Calculated properties

compound	space group	method	elastic constant C33 [GPa]	elastic constant C44 [GPa]	Poisson's ratio (Hill average)	longitudinal speed of sound in a polycrystal [km/s]	transverse speed of sound in a polycrystal [km/s]	elastic Debye temperature [K]
Hf₃RuZn₂	P4/mmm, #123	DFT (PBEsol)	179.4	81.77	0.310	4.350	2.283	295.5